Within r2SCAN+rVV10, a stack of 5 WS₂ monolayers arranged as AbA CaC AcA CbC BcB (stacking listed bottom to top, anions in uppercase) (remark: not checked against measurements) is found to have an E_VBM(Γ) − E_vac (top side) of -5.358 eV, a VBM weight on layer 1 from the bottom of 5 %, a VBM weight on layer 2 from the bottom of 19 %, a VBM weight on layer 3 from the bottom of 34 %, a VBM weight on layer 4 from the bottom of 34 % and a VBM weight on layer 5 from the bottom of 9 %. Within rev-vdW-DF2, a 5-layer stack of BN in Ab Bc Cb Ba Ac stacking (stacking listed bottom to top, anions in uppercase) (remark: not checked against measurements) is found to have a valence band edge E_v relative to the vacuum above the top surface of -5.620 eV and an E_C − E_vac,top of -1.603 eV.